First-principles data

According to DFT (r2SCAN), YCo2Si2 (I4/mmm, tetragonal) has a theoretical density of 6.06 g/cm³, an E_compound − E_competing phases of -97 meV/atom, an E_coh of 5.33 eV per atom and a density of states at the Fermi level of 0.43 per eV per atom.

According to r2SCAN+rVV10, ZnTcO3F3 (R3, rhombohedral) has a theoretical density of 4.65 g/cm³, an E_compound − E_competing phases of 4 meV/atom and an E_coh of 4.43 eV per atom.

At the RPBE level, the (001) surface of V3Ni10Zn (C2/m) (remark: on (001), next to Ni) shows a RPBE energy barrier for dissociative chemisorption of CO2(g) of 1.02 eV and a transition-state energy ETS for dissociative adsorption of CO2 with the RPBE functional of 1.02 eV.

Measurements on ScB2 (P6/mmm) find a work function of 2.9 eV (Richardson constant 4.6, thermionic emission). According to DFT (r2SCAN), the (11-22) surface of AlB2-type ScB2 (P6/mmm) has a work function Φ of 3.67 eV.

At the DFT (r2SCAN) level, spinel CaY2S4(211) shows a surface formation energy of 0.84 J/m2.

At the a calculation of effective masses (r2SCAN on HSE06's structure, without spin-orbit coupling) level, wurtsalt ZnZrN2 shows an electron density-of-states effective mass of 8.93 m₀, a valence-band DOS effective mass of 1.23 m₀, an average effective mass of holes of 0.61 m₀, a minimum energy separation to the next conduction band for states near the CBM of 1.52 eV, a m*e along the lightest axis of 0.99 m₀ and an electron effective mass in the heaviest direction of 7.43 m₀.

At the DFT-PBEsol level, Mn6ZnB6 (Cmmm, orthorhombic) (remark: the magnetic order is undecided) shows a magnetic moment per atom of 0.00 μB per atom.

At the r2SCAN+rVV10 level, Os2WAl(221) (Fm-3m, cubic) shows a surface formation energy of 2.86 J/m2.

At the r2SCAN+rVV10 level, AgCu9Be5Si5Te20 (I-4, tetragonal) shows a calculated band gap of 0.81 eV.

At the hybrid DFT (HSE06) level, Ca3InAs3 (Pnma, orthorhombic) shows a calculated min. direct gap of 1.36 eV.

According to HSE06+D3, ZnBe3Te4 (I-42m, tetragonal) has a calculated band gap of 2.60 eV.

At the r2SCAN+rVV10 level, Ti2Nb4Cd4Al2C3 (P-3m1) shows a theoretical density of 7.09 g/cm³, an E_compound − E_competing phases of 27 meV/atom, an E_coh of 5.36 eV per atom and a density of states at the Fermi level of 0.41 per eV per atom.

According to DFT (r2SCAN), ordered Sr0.5Ca0.5F2(101) (P4/mmm, tetragonal) has a surface formation energy of 0.45 J/m2.

At the DFT (r2SCAN) level, CsTlMgSnO4 (R3c, rhombohedral) shows a V/N of 19.0 Å³/atom.

At the DFT (r2SCAN) level, the (10-17) surface of BiMgTe (R-3m) (remark: perhaps lowered by a distortion) shows a surface formation energy of 0.38 J/m2.

At the r2SCAN+rVV10 level, KTh2Ga2Ge2N2 (R-3m, rhombohedral) shows a modulus of elasticity in shear of 42 GPa and a Young's modulus of elasticity of 104 GPa.

According to DFT (r2SCAN), Mg2Zn(CN2)3 (R-3c, rhombohedral) has a compression modulus of 112 GPa.

In the lab, V3O7 (C2/c) shows a formation enthalpy of -2327.9 kJ/mol (298 K). At the r2SCAN+U level, V3O7 (trivanadium heptaoxide) (Pbca, orthorhombic) shows a formation energy per atom of -2.34 eV per atom.

At the DFT (r2SCAN) level, Mg3Be4Te7 (P2_1, monoclinic) shows a V/N of 27.0 Å³/atom.

According to DFT (r2SCAN), NaTlV2O4(PO4)2 (P-1) has an energy gain on self-trapping of an excess electron of 0.62 eV and an electron polaron level below the CBM of 1.63 eV.

At the r2SCAN+rVV10 level, Rb2MgSiTe2Se2 (Fmm2, orthorhombic) shows a compression modulus of 23 GPa.

According to r2SCAN+rVV10, KBa6CaBi3Te3(10-11) (R3, rhombohedral) has a surface formation energy of 0.61 J/m2.

At the DFT (r2SCAN) level, CdAl4P4Se (R3m) shows a compression modulus of 82 GPa.

At the hybrid DFT (HSE06) level, Ca4Lu2O7 (P-1) shows a calculated min. direct gap of 5.87 eV.